Simulation summary

Q: What does RPBE on rescaled r2SCAN geometries give for an isolated 1.71 nm thick (0001) slab of Ru (space group P6₃/mmc) (slab of 8 atomic layers, ordered N adlayer (7.9 atoms/nm²) on the top surface, 300 K, transport along [112̄0]) (remark: not checked against measurements)?
A: The ballistic conductance per width is 25.7 G₀/nm, the ballistic conductance per cross-sectional area is 1.15 ×10¹⁵ S/m², the ratio to the bulk's ballistic conductance per area is 0.804, the ratio to the bulk's conductivity (at the same constant relaxation time) is 0.550 and the ratio to the clean film's ballistic conductance (along the same crystal direction) is 0.774.